Crystal & Space group & Functional & Result \\
\hline
Ca3BiP & Pnma & r²SCAN shifted to the HSE06 gap+SOC & index of refraction along a at a wavelength of 589 nm 4.04; n (E ∥ b, λ = 589 nm) 4.06; refractive index for 589 nm light polarised parallel to the c-axis 4.12 \\
Rb3AuGe4 & Pmmn & r²SCAN shifted to the HSE06 gap & index of refraction along a at a wavelength of 589 nm 3.39; n (E ∥ b, λ = 589 nm) 3.13; refractive index for 589 nm light polarised parallel to the c-axis 4.08 \\
Pu2H2IBr3 & P3m1 & r²SCAN+rVV10 shifted to the HSE06 gap & refractive index perpendicular to the c axis at 589 nm 2.16; refractive index for 589 nm light polarised parallel to the c-axis 2.07 \\
Fr2Ga2SeS3 & P1 & r²SCAN+rVV10 shifted to the HSE06 gap & principal refractive index at 589 nm (axis nearly normal to the ab plane) 2.06; principal refractive index at 589 nm (10° from b) 2.09; index of refraction along a at a wavelength of 589 nm 2.19 \\
Tl2Ag2USe4 & C2/m & r²SCAN+rVV10 shifted to the HSE06 gap & refractive index at 589 nm nearly normal to the bc plane 3.14; principal refractive index at 589 nm (axis inclined 7° to c) 3.36; n (E ∥ b, λ = 589 nm) 3.49 \\
LuBiO4 & I41/a & r²SCAN shifted to the HSE06 gap & refractive index perpendicular to the c axis at 589 nm 2.62; refractive index for 589 nm light polarised parallel to the c-axis 2.45 \\
Na2PbBr4 & Cmmm & r²SCAN shifted to the HSE06 gap+SOC & index of refraction along a at a wavelength of 589 nm 2.05; n (E ∥ b, λ = 589 nm) 2.05; refractive index for 589 nm light polarised parallel to the c-axis 2.07 \\
YCuTeS & R-3m & r²SCAN shifted to the HSE06 gap & refractive index perpendicular to the c axis at 589 nm 3.38; refractive index for 589 nm light polarised parallel to the c-axis 3.28 \\
HgVAsO6 & P312 & r²SCAN shifted to the HSE06 gap & refractive index perpendicular to the c axis at 589 nm 2.65; refractive index for 589 nm light polarised parallel to the c-axis 2.54 \\
BaTm2CoO5 & Pnma & r²SCAN+U shifted to the HSE06 gap & index of refraction along a at a wavelength of 589 nm 2.07; n (E ∥ b, λ = 589 nm) 2.03; refractive index for 589 nm light polarised parallel to the c-axis 2.05 \\
Na2ZrBr6 & P-31m & r²SCAN+rVV10 shifted to the HSE06 gap & refractive index perpendicular to the c axis at 589 nm 1.97; refractive index for 589 nm light polarised parallel to the c-axis 1.98 \\
Ac2TeSF2 & P-3m1 & r²SCAN shifted to the HSE06 gap & refractive index perpendicular to the c axis at 589 nm 2.43; refractive index for 589 nm light polarised parallel to the c-axis 2.50 \\